Calculated properties

When V3MoRu2 (P4/mmm) is calculated with GGA-PBEsol, the V/N is 13.4 A^3/atom.